According to r²SCAN+SOC, the (100) surface of Zr2Pt2Ga [C2/c] (13.3 Å film) (remark: doubtful: it includes the strain energy of another functional's geometry) has an E<sub>surf</sub> of 1.97 J/m2.

At the HISS level, a neutral Al vacancy (12-fold site) in ZrCu4Al8 [Immm] (26-atom cell) shows an electronic DOS in a window of about ±0.4 eV centered on the Fermi energy of 0.215 states/eV per atom.

At the r²SCAN+rVV10 level, the Ca<sub>i</sub><sup>0</sup> defect in CaAu<sub>6</sub>Ge<sub>2</sub> [P4/mmm] (supercell of 36 atoms) shows an electronic DOS in a window of about ±0.4 eV centered on the Fermi energy of 0.289 states/eV per atom.

According to HSE, the Ra<sub>K</sub> defect (site 3 of 3) in potassium sulfite (K<sub>2</sub>SO<sub>3</sub>) [P-3m1] (site fraction 1/12) (remark: doubtful: the cell's symmetry or starting geometry may have kept it from a lower structure) has a theoretical largest spacing between adjacent energy levels near the Fermi level of 5.311 eV and a theoretical HOMO-LUMO energy gap ΔE<sub>HL</sub> of 0.000 eV.

At the optB88-vdW level, the Sn<sub>Te</sub> defect in moncheite (platinum ditelluride) (site fraction 1/18) shows an electronic DOS in a window of about ±0.4 eV centered on the Fermi energy of 0.361 states/eV per atom.

At the r²SCAN level, the Ag<sub>Sc</sub> defect in wolframite-type scandium tantalate (site fraction 1/4) shows a substitutional energy of 10.83 eV.

At the HSE level, the (010) surface plane of Mn<sub>6</sub>Rh<sub>5</sub>Pd [Cmmm] (12.7 Å thick film) shows an electronic DOS in a window of about ±0.2 eV centered on the Fermi energy of 0.358 states/eV per atom, a spin polarization around the Fermi energy of 26.60 % and a highest spin magnetic moment among all atomic sites of 4.424 μ_B.

At the r²SCAN-L level, the Li<sub>Nb</sub> defect in B-niobium(V) oxide [C2/c] (site fraction 1/8) shows a total spin moment per cell of 4 μ_B and a highest spin magnetic moment among all atomic sites of 1.162 μ_B.